How well do first-principles methods describe pachnolite (NaCaAlF6·H2O)?

Density: calculated: r²SCAN 3.01 g/cm³ | measured: 2.983 g/cm³ (pachnolite); 2.98 g/cm³ (pachnolite, specific gravity)